Formula; Space group; Case; Method; Remark; Formation energy relative to that of B's most stable site (extreme Si-rich limit, where a native defect costs no energy) [eV]
NbSi2 (niobium disilicide); P6222, no. 180; B at an interstitial site (B_i); GGA-PBEsol; not checked against measurements; 0.12